Calculated properties

HSE06-D3(BJ)//r2SCAN+rVV10 gives the reaction C3H4F3S* + H* → CF3C2H4SH at a full inhibitor layer of CF3C2H4SH (bound by CF3C2H4SH + OH* → C3H4SF3* + H2O; 2.7 per nm²) on amorphous Al2O3 with 7.2 OH/nm² (lateral cell area: 1.11 nm²) (remark: r2SCAN+rVV10 missed its lab check on layers' densities and losses; one patch of a glass that a learned potential made; the slab has a lower form) an activation barrier of 0.29 eV, a reaction energy before product desorption of 0.24 eV, an E_rxn, separated final state of 1.15 eV and an E_des of the gaseous product of 0.90 eV.

HSE06-D3(BJ)//r2SCAN+rVV10 gives the ligand transfer F* + BCl3 → Cl* + BFCl2, which hands Cl to a top In atom (originally bonded to 3 O and 3 F) on F-covered bixbyite In2O3(111) with 3.4 F atoms per nm² (lateral cell area of 1.78 nm²) (remark: r2SCAN+rVV10 missed its lab check on barriers; a higher saddle may lie on the way; a lower path may exist; the barrier may be largely the molecule's release from another site) an activation energy from the adsorbed state of 1.49 eV, a transition-state energy relative to the separated reactants of -0.47 eV, a reverse reaction barrier with the products still adsorbed of 0.90 eV and a highest overall barrier between any state and a later state, with the desorption step counted of 1.53 eV.